formula	symmetry	system	method	remark	result
Sr5Ca3Te8	R-3m	-	r²SCAN+rVV10	-	mean phonon frequency (Sr) 110 cm-1; mean phonon frequency (Ca) 150 cm-1; mean phonon frequency (Te) 91 cm-1
Li2MnBr4	Cmmm	-	r²SCAN+U	without LO-TO splitting	top optical phonon 312 cm⁻¹
Ag1 Al1 Cd1 Te3	Cm	electrons	HSE06 with spin–orbit coupling	-	Seebeck coefficient at 600 K (doping 1e+18 per cm³) -353 μV/K; Seebeck coefficient at 600 K (doping 1e+19 per cm³) -182 μV/K; Seebeck coefficient at 600 K (doping 1e+20 per cm³) -123 μV/K
Cd1 Cu1 F4	I4/mcm	-	r2SCAN	-	rms displacement along one axis at 298 K (Cu) 0.091 Å; rms displacement along one axis at 298 K (Cd) 0.084 Å; rms displacement along one axis at 298 K (F) 0.111 Å
Hf1 La2 O5	C2/c	holes	r²SCAN with spin–orbit coupling	-	Seebeck coefficient at 300 K (doping 1e+18 per cm³) 723 μV/K; Seebeck coefficient at 300 K (doping 1e+19 per cm³) 524 μV/K; Seebeck coefficient at 300 K (doping 1e+20 per cm³) 327 μV/K; Seebeck coefficient at 300 K (doping 1e+21 per cm³) 139 μV/K
As1 Mn1 V1	P4/nmm	As 3d core level, reference: arsenic, in space group 166	r2SCAN	-	binding energy from the Fermi level 41.15 eV; binding energy shift -0.55 eV; initial state part of the shift -0.58 eV; screening part of the shift 0.03 eV
Ba5 O2 Sb2	P4/mmm	at 300 K	r²SCAN+rVV10	-	cubic forces at classical thermal displacements percent of harmonic 19; four phonon percent of heat carrying phonons scattering 16; tunnelling percent of conductivity 18
In1 Sb1 Se2	R-3m	at 300 K	r²SCAN+rVV10	-	frequency below which heat is carried in 100 nm grains (50%) 44 cm-1; frequency below which heat is carried in 100 nm grains (90%) 110 cm-1